According to r2SCAN with HSE06 band edges, P_Si in Cu2MgSiS4 (I-42m) (in the growth that favours it most) has a formation energy at the VBM for charge state +1 of 0.61 eV, a formation energy at the VBM for charge state 0 of 2.37 eV, a formation energy at the VBM for charge state -1 of 4.25 eV, a formation energy at the VBM for charge state -2 of 7.10 eV and a formation energy at the VBM for charge state -3 of 9.51 eV.

According to r2SCAN with HSE06 band edges, Sn_Bi in Bi2CuSbO6 (P2_1/c) has a transition level (+1/-1) above E_v of 1.47 eV and a transition level (+1/-1) below E_c of 1.41 eV.

According to r2SCAN+rVV10 with HSE06 band edges, Ni on Mg's site in MgCd2ZnSe4 (I-4) has a luminescence band width at 300 K for capture of an electron by the defect with charge +1 of 0.28 eV.

According to r2SCAN with HSE06 band edges, H_i in Ag3Cu3P2S8 (P1) has a transition level (+1/-1) above E_v of 1.22 eV and a transition level (+1/-1) below E_c of 1.11 eV.

At the r2SCAN meta-GGA level, Ca2SiS4 (Pnma) shows a minimum silicon–sulfur bond distance d_min of 2.11 Å and a minimum calcium–sulfur bond distance d_min of 2.77 Å.

At the r2SCAN meta-GGA level, a dilute Cu solute in γ-TiAl (P4/mmm) (remark: it replaces Al) shows an enthalpy of dissolution per solute atom at saturation of 0.23 eV and a change in volume on solute incorporation of -2.2 Å³ per solute atom.

At the r2SCAN with HSE06 band edges level, Vac_Ge in ZnBeGe2N4 (I-4) (site 2d at 0 0.5 0.75, in equilibrium with the phases into which the crystal would decompose) (remark: further charges may be stable) shows a formation energy at the VBM for charge state -2 of 11.61 eV, a formation energy at the VBM for charge state -3 of 14.38 eV and a formation energy at the VBM for charge state -4 of 17.71 eV.

At the r2SCAN+rVV10 level, TlBeBr3 (C2/m) shows an energy above hull (E_hull) of 0.0 meV/atom, a cohesive energy (E_coh) of 3.23 eV/atom, a ρ_calc of 5.36 g/cm^3 and a formation energy with SOC of -1.051 eV/atom.

At the r2SCAN meta-GGA level, a self-trapped electron in Ba2BiSbO6 (R-3) (remark: no self-trapped carrier was found) shows an energy gain of the trapped state over the delocalized state of 0.00 eV.

According to r2SCAN+rVV10, a small electron polaron in stannic iodate (Sn(IO3)4) (P-1) has an energy gain of the trapped state over the delocalized state of 0.72 eV, an energy level below the conduction band minimum of 2.74 eV, a distortion energy E_dist of 2.02 eV and an activation energy for hopping of 0.72 eV.

At the r2SCAN with HSE06 band edges level, Ge_S in monoclinic copper germanium sulphide (site 4a at 0.38 0.08 0.13, in the growth that favours it most) (remark: further charges may be stable) shows a defect formation energy at mid-gap of 1.14 eV.

At the HSE06 hybrid DFT level, F_S in HgZn2S3 (Fdd2) (site 16b at 0.02 0.42 0.62) shows a transition level (+1/-1) above E_v of 1.67 eV and a transition level (+1/-1) below E_c of 0.43 eV.

According to r2SCAN+rVV10 with HSE06 band edges, Cu_La in La3CuSnSe7 (P6_3) (remark: further charges may be stable) has a number of unpaired electrons in the 0 charge state of 0.00, a number of unpaired electrons in the -1 charge state of 1 and a number of unpaired electrons in the -2 charge state of 0.00.

At the HSE06 hybrid DFT level, Sr2ZnHfS5(130) (Cmc2_1) (terminated by S over S and S, from the bulk band edges) shows an electron affinity of 4.3 eV.

According to r2SCAN meta-GGA, a statistically disordered mixed crystal of Y1.5Sc0.5O3 (Ia-3) has a cell volume per atom of 14 A^3/atom.

At the r2SCAN with HSE06 band edges level, Mg_Ge in zinc-blende Ge0.5Si0.5 shows an acceptor ionization energy (0/-1) of 0.39 eV, an acceptor level (0/-1) below E_c of 0.71 eV, a double acceptor level (-1/-2) above E_v of 0.81 eV and a double acceptor level (-1/-2) below E_c of 0.28 eV.

At the HSE06 hybrid DFT level, CsH3P2O6(110) (P-1) (terminated by H over O, from the bulk band edges) shows an electron affinity of -0.5 eV.

At the HSE06 hybrid DFT level, the W–vacancy pair moving on the Ti sublattice in rutile titania (charge state -2) shows a migration energy barrier along the [0 0 1] direction of 2.36 eV and an energy of the highest-lying transition state in which the impurity atom moves of 2.15 eV.

According to HSE06 hybrid DFT, tetragonal palladium(II) sulfide(101) (terminated by Pd over 2 S, from the bulk band edges) has an ionization potential of 6.1 eV.

At the r2SCAN meta-GGA level, a statistically disordered mixed crystal of Ga1.75Rh0.25Se3 (Cc) shows a ⟨d_NN(Ga–Se)⟩ of 2.43 Å and a ⟨d_NN(Rh–Se)⟩ of 2.40 Å.

According to r2SCAN+rVV10 with HSE06 band edges, H_i in Hg2BeTe3 (Cmc2_1) (in the growth that favours it most) has a defect formation energy at mid-gap of 1.83 eV.

According to r2SCAN meta-GGA, ordered ScTe0.5Se0.5(10-11) (R3m) (terminated by Sc over Te) has a work function φ of 3.0 eV.

At the r2SCAN with HSE06 band edges level, Zr_Ba in Ba2Zr7O16 (R-3) (remark: further charges may be stable) shows a ZPL (h⁺ capture at q = +1) of 4.46 eV, a d_FC (hole capture, initial charge state +1) of 1.01 eV, an average phonon energy ⟨ħω⟩ for hole trapping at a defect of charge +1 of 59 meV, a lower bound on the HR factor for hole capture at charge +1 of 17.1, a classical barrier ΔE_b for non-radiative hole capture in the +1 charge state of 2.94 eV and a PL peak position for radiative hole capture by the +1 charge state of 3.45 eV.

At the r2SCAN meta-GGA level, the (011) surface of Ca2NiSn6 (Amm2) (ending in half a plane of Sn over Sn and Ca) shows a work function φ of 4.0 eV.